Computed values

| formula | system | functional | remark | core-level C 1s binding-energy shift (relative to C bonded to 3 H and C in gaseous Hf(MeCp)2Me(OMe)) [eV] |
|---|---|---|---|---|
| OH-terminated α-cristobalite SiO₂(101) bearing 4.9 single Si–OH groups per square nanometer | C atom (in a molecule with no bond to the surface; bonded to 3 H and C; one of 2 alike) of intact adsorbed Hf(MeCp)2Me(OMe), at a coverage of 0.61/nm² | PBEsol ΔSCF on r²SCAN+rVV10 geometries | not checked against measurements | -0.33 |